Simulation summary

When the (111) facet of Ir5 Si1 Ti1 (P4/mmm) is calculated with r2SCAN, the specific surface energy is 2.6 J m-2.
We ran r2SCAN+rVV10 on a film of CaMoO₄ (112) on CaWO₄ (112), lattice match 3 and found that its W_sep is 1.65 J m-2, its shortest interfacial contact distance is 2.43 angstrom and its dipole-induced potential shift at the interface is -0.203 eV.
We ran r2SCAN+rVV10 with HSE06 band edges on RbBr (110)/K₂Se (111) and found that its valence band discontinuity ΔE_v (positive if higher in RbBr) is -2.25 eV and its conduction band discontinuity ΔE_c (positive if higher in RbBr) is 0.150 eV.
We ran r2SCAN+rVV10 with HSE06 band edges on Fm-3m Th(100) on Fm-3m SrO(100), fit 2 (remark: this method failed a lab check: a barrier's change between two metals on one substrate) and found that its Schottky barrier to the conduction band is 0.418 eV and its Schottky barrier to the valence band is 4.36 eV.
We ran r2SCAN+rVV10 with HSE06 band edges on tetragonal GeO₂ (110)/MnO₂ (110), lattice match 2 and found that its valence band discontinuity ΔE_v (positive if higher in GeO₂) is -0.266 eV and its conduction band discontinuity ΔE_c (positive if higher in GeO₂) is 1.71 eV.
We ran r2SCAN+rVV10 on a film of Cu₂GeTe₃ (121) on Na₃Sb (101̄0) and found that its shortest interfacial contact distance is 2.82 angstrom and its dipole-induced potential shift at the interface is 2.20 eV.
We ran r2SCAN with HSE06 band edges on Mg on an a-HfSiO₄ substrate (remark: a learned potential made the glass; doubtful) and found that its Schottky barrier to the valence band is 5.16 eV.
When Mg1 N1 Sc3 (Pm3̄m) is calculated with r2SCAN, the volume is 18 Å3/atom.
We ran LDA on the (201) facet of Be2 Ni3 Zr1 (Cmmm) (NM calculation) and found that its specific surface energy is 2.5 J m-2.
We ran r2SCAN+rVV10 with HSE06 band edges on Ni (100) deposited on InF₃ (101̄4), lattice match 2 (remark: this method failed a lab check: a barrier's change between two metals on one substrate) and found that its Schottky barrier to the conduction band is 1.60 eV and its Schottky barrier to the valence band is 4.83 eV.
When Th3GeO4 (P4/mmm) is calculated with PBEsol, the ρ_calc is 10.10 g/cm^3, the decomposition energy ΔE_d (compound minus competing phases) is 55 meV/atom and the density of states at the Fermi level is 0.09 per eV per atom.
We ran r2SCAN+rVV10 on a film of ZrSe₃ (101) on BaNb₂O₆ (021) and found that its W_sep is 0.479 J m-2, its shortest interfacial contact distance is 2.12 angstrom and its dipole-induced potential shift at the interface is 1.77 eV.
When Rb2K2Ge9 (I4mm) is calculated with HSE06, the calculated smallest direct gap is 1.67 eV.
We ran r2SCAN+rVV10 on a film of PbTe (100) on PbS (100) and found that its W_sep is 0.438 J m-2, its shortest interfacial contact distance is 3.32 angstrom and its dipole-induced potential shift at the interface is 0.176 eV.
As measured, Ni3Al (L1_2, Pm-3m) has a formation enthalpy of -36.6 kcal/mol. When D022-type Ni₃Al is calculated with r2SCAN, the ΔE_f is -0.4 eV/atom.
When P42/mnm TiO2(110) on P42/mnm GeO2(110), fit 2 is calculated with r2SCAN+rVV10, the W_sep is 2.42 J m-2, the shortest interfacial contact distance is 1.90 angstrom and the dipole-induced potential shift at the interface is -1.11 eV.
We ran HSE06+SOC on the interface of In₀.₃₇₅Ga₀.₆₂₅As with AlAs grown on In₀.₃₇₅Ga₀.₆₂₅As(001) and found that its conduction band discontinuity ΔE_c (positive if higher in AlAs) is 0.537 eV, its valence band discontinuity ΔE_v (positive if higher in In₀.₃₇₅Ga₀.₆₂₅As) is 0.474 eV, its calculated band gap E_g of In₀.₃₇₅Ga₀.₆₂₅As is 0.743 eV and its calculated band gap E_g of AlAs is 1.75 eV.
When NaBr (100)/6H SiC (101̄0) is calculated with r2SCAN+rVV10 with HSE06 band edges, the valence band discontinuity ΔE_v (positive if higher in NaBr) is -1.47 eV and the conduction band discontinuity ΔE_c (positive if higher in NaBr) is 0.949 eV.
When a film of Xe (100) on PbTe (100) is calculated with r2SCAN+rVV10, the W_sep is 0.162 J m-2, the shortest interfacial contact distance is 4.00 angstrom and the dipole-induced potential shift at the interface is -0.214 eV.
When a film of TiO₂ (112) (I4₁/amd) on t-ZrO₂ (100) is calculated with r2SCAN+rVV10, the W_sep is 1.19 J m-2, the shortest interfacial contact distance is 1.72 angstrom and the dipole-induced potential shift at the interface is 1.20 eV.
We ran r2SCAN+rVV10 with HSE06 band edges on Pb (110) deposited on AlGaN₂ (100) [wurtzite (11-20)], lattice match 3 (remark: this method failed a lab check: a barrier's change between two metals on one substrate) and found that its Schottky barrier to the conduction band is 1.94 eV and its Schottky barrier to the valence band is 2.45 eV.
We ran r2SCAN+rVV10 on a film of Ca (100) on YNi₂ (100), lattice match 2 and found that its W_sep is 1.85 J m-2, its shortest interfacial contact distance is 2.57 angstrom and its contact potential difference is -1.14 eV.
We ran r2SCAN with HSE06 band edges on CaSi₂/Ge (111) and found that its Schottky barrier to the conduction band is 0.558 eV and its Schottky barrier to the valence band is 0.0945 eV.
When cubic ZnS (110)/Si₃Ge (112) [diamond structure (110)] is calculated with r2SCAN+rVV10 with HSE06 band edges, the valence band discontinuity ΔE_v (positive if higher in ZnS) is -1.89 eV and the conduction band discontinuity ΔE_c (positive if higher in ZnS) is 0.692 eV.
We ran HSE06 on As1 Ca1 Cd1 F1 (P4/nmm) and found that its calculated energy gap is 1.6 eV.
When ML GaTe contacted by IrO₂ (110) is calculated with r2SCAN+rVV10 with HSE06 band edges (remark: this method failed a lab check: a barrier's change between two contacts, against spectra), the Schottky barrier to the conduction band is 1.25 eV and the Schottky barrier to the valence band is 0.869 eV.
We ran r2SCAN with HSE06 band edges on NiSi/InAs (110) (remark: this method failed a lab check: a barrier's change between two contacts on one III–V crystal; this method failed a lab check: a barrier's change between two nitrides or other such compounds on Si or Ge) and found that its Schottky barrier to the conduction band is -0.475 eV and its Schottky barrier to the valence band is 0.724 eV.
We ran r2SCAN+rVV10 on a film of Na₂S (110) on PbTi₃O₇ (100), lattice match 3 and found that its W_sep is 0.565 J m-2, its shortest interfacial contact distance is 2.16 angstrom and its dipole-induced potential shift at the interface is 0.143 eV.
When rhombohedral Al₂O₃ (011̄2)/BeS (110) is calculated with r2SCAN+rVV10 with HSE06 band edges, the valence band discontinuity ΔE_v (positive if higher in Al₂O₃) is -2.96 eV and the conduction band discontinuity ΔE_c (positive if higher in Al₂O₃) is 1.15 eV.
We ran r2SCAN+rVV10 with HSE06 band edges on KCl (110)/SnSe (100) (Pnma), lattice match 2 and found that its valence band discontinuity ΔE_v (positive if higher in KCl) is -2.94 eV and its conduction band discontinuity ΔE_c (positive if higher in KCl) is 2.67 eV.
When Be2 Fe6 N1 (Fm3̄m) is calculated with r2SCAN, the maximum on-site magnetic moment is 2.41 μB, the μ_0M_s is 0.00 T, the modulus of the electron spin polarization P(E_F) is 0.00 % and the E(lowest non-FM order) − E(FM) is -16 meV per magnetic atom.
We ran r2SCAN+rVV10 with HSE06 band edges on LiF (100)/NaLuS₂ (0001), lattice match 2 and found that its valence band discontinuity ΔE_v (positive if higher in LiF) is -5.50 eV and its conduction band discontinuity ΔE_c (positive if higher in LiF) is 3.11 eV.